hydroxylated α-cristobalite SiO2(101) (4.9 OH/nm², single silanols), etch step (*O)3SiBr + HF(g) → (*O)3SiF + HBr(g) (HF replacing Br), computational cell spanning 1.63 nm² in the surface plane by HSE06-D3(BJ)//r2SCAN+rVV10 (remark: r2SCAN+rVV10 missed its lab check on barriers) -> E_act (adsorbed reactants → TS) 1.73 eV
pristine rutile TiO2(110), etch step SF6(g) → F (on 1 Ti) + SF5 (on 1 O) (SF6 breaking its S-F bond), simulation cell with a 1.15 nm² cross-section parallel to the surface by HSE06-D3(BJ)//r2SCAN+rVV10 (remark: not checked against measurements; its electronic state is in doubt; sensitive to the slab's thickness; the saddle may be that of another motion) -> E(TS) − E(adsorbed state) 2.83 eV, apparent activation barrier relative to the separated reactants 2.40 eV, activation energy of the reverse reaction 4.02 eV, overall activation energy, taken as the largest climb from any state to a later one 2.83 eV
Br-terminated Ge(100)-(2×1) (one Br per dimer atom), etch step (*Ge)2GeBr2 + HBr(g) → (*Ge)GeBr3 + *GeH (HBr breaking the Ge-Ge back bond; once the site has reacted with 1 HBr), computational cell spanning 1.28 nm² in the surface plane by rev-vdW-DF2//r2SCAN+rVV10 (remark: r2SCAN+rVV10 missed its lab check on barriers; a higher saddle may lie on the way; includes the strain of a crowded layer) -> E_act (adsorbed reactants → TS) 1.33 eV, transition state energy E_TS referenced to the free reactants 1.10 eV, reverse barrier height 1.22 eV, effective barrier (largest energy rise from an earlier to a later state along the pathway) 1.33 eV
(110) face of GaP with no preadsorbed species, etch step *PH2 + *PH → *P + PH3(g) (PH3 forming from PH2 and a neighbouring PH; once the site has reacted with 3 HCl), computational cell spanning 1.25 nm² in the surface plane by HSE06-D3(BJ)//r2SCAN+rVV10 (remark: not checked against measurements; the initial surface may have a lower form) -> activation barrier 1.97 eV